compound & symmetry & system & theory & volume [Å^3/atom] \\
\hline
Ga2NSb & Pmc21 & -1.2% uniaxial strain along [100] & HISS & 18.2 \\
Ti3Mo2Cu & P4/mmm & - & LDA & 14.5 \\
PtRhB2 & I-4m2 & at 4.5 GPa & rev-vdW-DF2 & 13.2 \\
orthorhombic Hg4CdSe2Te3 & Imm2, No. 44 & biaxially strained by +0.5% in the (010) plane & PBEsol & 32.2 \\